| compound | symmetry | functional | remark | result | measured |
|---|---|---|---|---|---|
| Pr2PtO4 | No. 139 | HSE06 | 4f levels left out | calculated band gap 0.88 eV | - |
| rock-salt TaC | Fm-3m | LDA | - | formation enthalpy -0.69 eV per atom | formation enthalpy = -144.63 kJ/mol (298 K) |